Calculated properties

Within PBE, Fe6Ge4Li(0001) in R-3m, No. 166 (film 12.7 angstroms in thickness) (remark: not the ground state) is found to have a total density of states (TDOS) at EF of 0.715 states/eV per atom, a spin polarization around the Fermi energy of -66.28 % and a highest spin magnetic moment among all atomic sites of 1.924 μB. Experiment gives Ag (Fm-3m) a mean surface energy of 1.12 J/m² (solid at melting point). 2H-Ag(0001) (film 12.1 angstroms in thickness) was studied in PBE+SOC (remark: doubtful: it includes the strain energy of another functional's geometry), where its surface energy per unit area equals 0.89 J/m^2.